Simulation summary

gas-phase dissociation BH2(OiPr)⁺ → BH(OiPr) + H⁺ by ωB97M-V//ωB97X-D3(BJ) (remark: not checked against measurements) -> dissociation energy at 0 K 7.96 eV
loss of F⁺ from gas-phase RhF(CO)$_{2}$⁺ leaving neutral Rh(CO)$_{2}$ by ωB97M-V//ωB97X-D3(BJ) (remark: not checked against measurements) -> dissociation energy at 0 K 12.56 eV
the gas-phase dissociation MoF5(SMe)⁺ → MoF5 + SMe⁺ by ωB97M-V//ωB97X-D3(BJ) (remark: not checked against measurements) -> dissociation energy at 0 K 0.76 eV
loss of Cl⁺ from gas-phase SeOCl⁺ leaving neutral SeO by ωB97M-V//ωB97X-D3(BJ) (remark: not checked against measurements) -> dissociation energy at 0 K 5.71 eV
rearranged RhI$_{4}$⁺ → RhI$_{3}$ + I⁺ (gas phase) by ωB97M-V//ωB97X-D3(BJ) (remark: not checked against measurements; includes a large, rough spin-orbit shift; unsure, as CCSD(T) disagrees; a ground state's spin is unsure) -> dissociation energy at 0 K 3.17 eV
gas-phase dissociation GeCpCl3⁻ → GeCpCl2 + Cl⁻ by ωB97M-V//ωB97X-D3(BJ) (remark: not checked against measurements) -> dissociation energy at 0 K 1.82 eV
the gas-phase dissociation BMe2(OH)⁺ → BMe(OH) + CH3⁺ by ωB97M-V//ωB97X-D3(BJ) (remark: not checked against measurements) -> dissociation energy at 0 K 4.32 eV
dissociation of gas-phase NFBr$_{2}$⁺ into NFBr⁺ and Br by ωB97M-V//ωB97X-D3(BJ) (remark: not checked against measurements) -> dissociation energy at 0 K 1.73 eV
gas-phase SH elimination from In(SH)$_{2}$⁻ yielding In(SH)⁻ by ωB97M-V//ωB97X-D3(BJ) (remark: not checked against measurements) -> dissociation energy at 0 K 3.59 eV
the gas-phase dissociation SnHEt3⁻ → SnHEt2 + C2H5⁻ by ωB97M-V//ωB97X-D3(BJ) (remark: not checked against measurements; the ion is at best metastable) -> dissociation energy at 0 K 2.30 eV
gas-phase dissociation Sn(allyl)Me3⁻ → Sn(allyl)Me2 + CH3⁻ by ωB97M-V//ωB97X-D3(BJ) (remark: not checked against measurements; the ion is at best metastable) -> dissociation energy at 0 K 2.39 eV
gas-phase dissociation HfCl3(OSiMe3)⁺ → HfCl2(OSiMe3)⁺ (rearranged) + Cl by ωB97M-V//ωB97X-D3(BJ) (remark: not checked against measurements) -> dissociation energy at 0 K 2.21 eV
gas-phase dissociation Hf(CH2SiMe3)Cl3⁺ (rearranged) → Hf(CH2SiMe3)Cl2 + Cl⁺ by ωB97M-V//ωB97X-D3(BJ) (remark: not checked against measurements) -> dissociation energy at 0 K 9.40 eV
gas-phase dissociation GeH3(SMe)⁻ → GeH2(SMe) + H⁻ by ωB97M-V//ωB97X-D3(BJ) (remark: not checked against measurements; the ion is at best metastable) -> dissociation energy at 0 K 2.35 eV
the gas-phase dissociation GaMe2(nPr)⁻ → GaMe2⁻ + nPr by ωB97M-V//ωB97X-D3(BJ) (remark: not checked against measurements; the ion is at best metastable) -> dissociation energy at 0 K 1.93 eV
reaction IrOI2⁺(g) → IrI2(g) + O⁺(g) by ωB97M-V//ωB97X-D3(BJ) (remark: not checked against measurements; unsure, as CCSD(T) disagrees; a ground state's spin is unsure) -> dissociation energy at 0 K 8.85 eV
gas-phase dissociation SiCpF3⁺ → SiCpF2⁺ (rearranged) + F by ωB97M-V//ωB97X-D3(BJ) (remark: not checked against measurements) -> dissociation energy at 0 K 4.91 eV
anion dissociation (VCl$_{3}$(SH)⁻ → VCl$_{2}$(SH)⁻ + Cl, gas phase) by ωB97M-V//ωB97X-D3(BJ) (remark: not checked against measurements; unsure, as CCSD(T) disagrees) -> dissociation energy at 0 K 4.11 eV
gas-phase dissociation InMe2(iBu)⁻ → InMe(iBu)⁻ + CH3 by ωB97M-V//ωB97X-D3(BJ) (remark: not checked against measurements) -> dissociation energy at 0 K 1.72 eV
CF$_{3}$⁻ + Si(CF$_{3}$) fragmentation channel of gas-phase Si(CF$_{3}$)$_{2}$⁻ by ωB97M-V//ωB97X-D3(BJ) (remark: not checked against measurements) -> dissociation energy at 0 K 3.52 eV
gas-phase dissociation Ga(O)Me⁻ → GaMe + O⁻ by ωB97M-V//ωB97X-D3(BJ) (remark: not checked against measurements) -> dissociation energy at 0 K 3.28 eV
the gas-phase dissociation SbHBr⁻ → SbBr + H⁻ by ωB97M-V//ωB97X-D3(BJ) (remark: not checked against measurements) -> dissociation energy at 0 K 3.45 eV
the gas-phase dissociation [(GaF3)2]⁻ (rearranged) → GaF3⁻ + GaF3 by ωB97M-V//ωB97X-D3(BJ) (remark: not checked against measurements) -> dissociation energy at 0 K 2.25 eV
gas-phase dissociation AlCl(NMe2)2⁺ → AlCl(NMe2) + NMe2⁺ by ωB97M-V//ωB97X-D3(BJ) (remark: not checked against measurements; a ground state's spin is unsure; the ion is taken intact, though it has a lower isomer) -> dissociation energy at 0 K 4.87 eV